Q: What does r²SCAN ΔSCF on r²SCAN+rVV10 geometries give for a C atom (bonded to H and 2 C, and to Ir of the surface; C-C 1.42 to 1.47 Å, C-surface Ir 2.30 Å; one of 2 alike) of intact adsorbed benzene on p(2×2)-O/Ir(111) (0.25 ML, fcc hollow) (coverage 0.98 × 10¹⁴ cm⁻²) (remark: its lab check passed, but had no case like this; a bond of the surface opens)?
A: The C 1s XPS peak position on a Fermi-referenced binding-energy scale calibrated with one measured line is 284.28 eV.

Task: estimate the r²SCAN ΔSCF on r²SCAN+rVV10 geometries result for a C atom (bonded to 3 H and O; one of 3 alike) of gaseous trimethoxoaluminium (Al(OMe)3) (free molecule) (remark: its lab check passed, but lacked some of these elements).
Answer: C 1s ionization potential (IP, relative to vacuum, aligned to one experimental line) 292.20 eV, C 1s chemical shift referenced to the carbon atom bonded to 4 H in the free CH4 molecule 1.35 eV, C 1s CLS in the initial-state approximation, relative to C bonded to 4 H in an isolated CH4 molecule 1.66 eV and final-state relaxation contribution to the C 1s chemical shift from carbon bonded to 4 hydrogen atoms in the free CH4 molecule -0.31 eV

Task: estimate the RPBE ΔSCF on r²SCAN+rVV10 geometries result for a C atom (in C4H4S; bonded to H and 2 C, and to Mo of the surface; C-C 1.43 to 1.44 Å, C-surface Mo 2.25 Å) of reacted thiophene (rearranged) on bare Mo(110) (coverage 0.89 per nm²) (remark: its lab check passed, but had no case like this; other products may be lower).
Answer: C 1s XPS peak position on a Fermi-referenced binding-energy scale calibrated with one measured line 284.27 eV

Task: estimate the r²SCAN ΔSCF on r²SCAN+rVV10 geometries result for a C atom (bonded to 2 H, O and C; C-O 1.46 Å, C-C 1.51 Å) of intact adsorbed Si(OEt)4 on clean amorphous InGaZnO4 (coverage 0.86 × 10¹⁴ cm⁻²) (remark: its lab check passed, but had no case like this; one small patch, and a learned potential made the glass; at best metastable, as a reacted form is lower).
Answer: C 1s XPS peak position on a binding-energy scale zeroed at the adsorbate-free surface's vacuum level and calibrated with one measured line 292.39 eV

Q: What does PBEsol ΔSCF on r²SCAN+rVV10 geometries give for a C atom (bonded to 3 H and C) of intact adsorbed EtSH on bare, unpassivated (110) NiAl (coverage 1.08 × 10¹⁴ cm⁻²) (remark: its lab check passed, but had no case like this; the hole is probably overscreened in this small cell; a charge-transfer final state, so the main line may lie higher)?
A: The C 1s XPS peak position on a Fermi-referenced binding-energy scale calibrated with one measured line is 285.84 eV.

Task: estimate the PBEsol ΔSCF on r²SCAN+rVV10 geometries result for a C atom (bonded to H and 2 C; one of 2 alike) of gaseous bis(acetylacetonato)zinc (Zn(acac)2) (free molecule) (remark: its lab check passed, but lacked some of these elements).
Answer: C 1s ionization potential (IP, relative to vacuum, aligned to one experimental line) 289.74 eV and C 1s chemical shift referenced to the carbon atom bonded to 4 H in the free CH4 molecule -1.10 eV

Task: estimate the r²SCAN ΔSCF on r²SCAN+rVV10 geometries result for a C atom (in C2H6, which has no bond to the surface; bonded to 3 H and C; one of 2 alike) of reacted AlMe3 (split into CH3Al (on F) and C2H6 (with no bond to the surface)) on fluorinated monoclinic HfO2(-111), with 18.3 F per nm² (coverage 0.76 per nm²) (remark: its lab check passed, but had no case like this; the surface is metastable, as it has a lower form; other products may be lower).
Answer: C 1s XPS peak position on a binding-energy scale zeroed at the adsorbate-free surface's vacuum level and calibrated with one measured line 290.76 eV

Task: estimate the PBEsol ΔSCF on r²SCAN+rVV10 geometries result for a C atom (in C5H2F6O2; bonded to 2 C and O) of reacted hexafluoroacetylacetone (enol) (turned into C6H5F6O2 (with CH3 from the slab, on Si)) on SiO2 (amorphous, Si-CH3 coverage 4.1 nm⁻²) (coverage 0.69 × 10¹⁴ cm⁻²) (remark: its lab check passed, but had no case like this; one small patch, and a learned potential made the glass; other products may be lower).
Answer: C 1s XPS peak position on a binding-energy scale zeroed at the adsorbate-free surface's vacuum level and calibrated with one measured line 291.96 eV

Q: What does r²SCAN ΔSCF on r²SCAN+rVV10 geometries give for a C atom (in C10H9Ru; bonded to H, 2 C and Ru, and to Ru of the surface) of reacted RuCp2 (split into C10H9Ru (on Al and Ru) and H (on Ru)) on bare, unpassivated (110) RuAl (coverage 1.00 × 10¹⁴ cm⁻²) (remark: its lab check passed, but had no case like this; other products may be lower)?
A: The C 1s XPS peak position on a Fermi-referenced binding-energy scale calibrated with one measured line is 284.50 eV.

Task: estimate the PBEsol ΔSCF on r²SCAN+rVV10 geometries result for a C atom (bonded to H and 2 C, and to 2 Ru of the surface; one of 2 alike) of intact adsorbed RuCp2 on clean Ru(0001) surface (coverage 0.99 × 10¹⁴ cm⁻²) (remark: its lab check passed, but had no case like this; partly dissociated, with a bond stretched by over 18%; at best metastable, as a reacted form is lower).
Answer: C 1s XPS peak position on a Fermi-referenced binding-energy scale calibrated with one measured line 284.73 eV

Task: estimate the r²SCAN ΔSCF on r²SCAN+rVV10 geometries result for a C atom (in C8H21N2Si; bonded to 3 H and C; one of 4 alike) of reacted SiH2(NEt2)2 (split into C8H21N2Si (on Co and Si) and H (on Co)) on uncovered (111) face of CoSi2 with a terminal silicon–cobalt–silicon trilayer (coverage 0.91 × 10¹⁴ cm⁻²) (remark: its lab check passed, but had no case like this; other products may be lower; the hole is probably overscreened in this small cell).
Answer: C 1s XPS peak position on a Fermi-referenced binding-energy scale calibrated with one measured line 285.17 eV

Task: estimate the HSE06 ΔSCF on r²SCAN+rVV10 geometries result for a C atom (bonded to O and 2 C; one of 2 alike) of intact adsorbed acetylacetone (enol) on bare, unpassivated (110) InP (coverage 0.68 × 10¹⁴ cm⁻²) (remark: its lab check passed, but had no case like this; less sure, as electrons probably drifted into a level that the hole pulls down).
Answer: C 1s XPS peak position on a binding-energy scale zeroed at the adsorbate-free surface's vacuum level and calibrated with one measured line 292.23 eV

Q: What does r²SCAN ΔSCF on r²SCAN+rVV10 geometries give for a C atom (bonded to 3 H and C) of intact adsorbed HNEtMe on amorphous Al2O3 with 7.2 OH per nm² (coverage 0.90 per nm²) (remark: one small patch, and a learned potential made the glass; the surface is metastable, as it has a lower form)?
A: The C 1s XPS peak position on a binding-energy scale zeroed at the adsorbate-free surface's vacuum level and calibrated with one measured line is 290.62 eV.

Q: What does r²SCAN ΔSCF on r²SCAN+rVV10 geometries give for a C atom (in C4H10Al; bonded to 3 H and C; one of 2 alike) of the adsorbed product of the step N-H* + AlEt3 → N-AlEt2* + C2H6 on β-Si3N4(0001) with 6.0 NH2 and 6.0 NH per nm² (coverage 0.67 per nm²) (remark: its lab check passed, but had no case like this; the product may have lower forms)?
A: The C 1s XPS peak position on a binding-energy scale zeroed at the adsorbate-free surface's vacuum level and calibrated with one measured line is 288.58 eV.

Task: estimate the PBEsol ΔSCF on r²SCAN+rVV10 geometries result for a C atom (in C6H18HfN3; bonded to 3 H and N; one of 6 alike) of the adsorbed product of the step O-H* + Hf(NMe2)4 → O-Hf(NMe2)3* + HNMe2 on hydroxylated (111) surface of MgO with a bridging OH coverage of 13.1 nm⁻² (coverage 1.09 × 10¹⁴ cm⁻²) (remark: its lab check passed, but had no case like this; the product may have lower forms).
Answer: C 1s XPS peak position on a binding-energy scale zeroed at the adsorbate-free surface's vacuum level and calibrated with one measured line 288.22 eV

Task: estimate the HSE06 ΔSCF on r²SCAN+rVV10 geometries result for a C atom (in C5H7O2; bonded to 3 H and C; one of 2 alike) of reacted acetylacetone (enol) (split into C5H7O2 (on In) and H (on O)) on bare bixbyite In2O3(111) (coverage 0.56 per nm²) (remark: other products may be lower).
Answer: C 1s XPS peak position on a binding-energy scale zeroed at the adsorbate-free surface's vacuum level and calibrated with one measured line 290.32 eV